Computed values

SnMgSiGeN4 (Cm) was studied in r2SCAN (remark: doubtful), where its direction-averaged hole mass mh (harmonic mean) equals 0.653 m_e.
rhombohedral ScAlO₃ (scandium aluminate) (R3) (R3 order with 62% unlike pairs) was studied in LAK (remark: doubtful), where its direction-averaged hole mass mh (harmonic mean) equals 1.422 m_e.
monoclinic InScO₃ (C2/m) was studied in optB86b-vdW, where its direction-averaged hole mass mh (harmonic mean) equals 2.774 m_e.
orthorhombic PbZrO₃ (lead zirconate) (Amm2) (-1.6% biaxial strain in the (001) plane) was studied in LAK, where its direction-averaged hole mass mh (harmonic mean) equals 0.634 m_e, its strain energy Es equals 6.937 meV atom⁻¹ and its average in-plane stress (tensile positive) equals -4.429 GPa.
Within LDA, rhombohedral lanthanum aluminate (R3̄c) (+2% biaxial strain in the (11-20) plane) is found to have a direction-averaged hole mass mh (harmonic mean) of 1.344 m_e, a strain energy Es of 9.650 meV atom⁻¹ and an average in-plane stress (tensile positive) of 7.833 GPa.
Within PBE, triclinic Li₃AlAs₂Mo₂O₁₄ (P1̄) (remark: doubtful) is found to have a direction-averaged hole mass mh (harmonic mean) of 2.793 m_e.
Within BLYP, rhombohedral In₃BiO₆ (R3) is found to have a direction-averaged hole mass mh (harmonic mean) of 2.907 m_e.
Within RPBE, monoclinic AlGa₃O₆ (Cm) (-0.5% biaxial strain in the (100) plane) is found to have a direction-averaged hole mass mh (harmonic mean) of 3.457 m_e.
monoclinic TiZrHf₂O₈ (Pm) (-3.6% uniaxial strain along [001]) was studied in PBEsol (remark: doubtful), where its direction-averaged hole mass mh (harmonic mean) equals 1.308 m_e.
Within PBEsol, monoclinic BaSrTi₂O₆ (BST50) (Pm) (+2.4% biaxial strain in the (100) plane) (remark: doubtful) is found to have a direction-averaged hole mass mh (harmonic mean) of 1.230 m_e.
A two-dimensional crystal of Sb₂Se₂Te (+1.5% biaxial strain in its plane) was studied in r2SCAN, where its direction-averaged hole mass mh (harmonic mean) equals 0.501 m_e.
rhombohedral Cu₃AgO₂ (R3̄m) was studied in PBE, where its direction-averaged hole mass mh (harmonic mean) equals 0.571 m_e.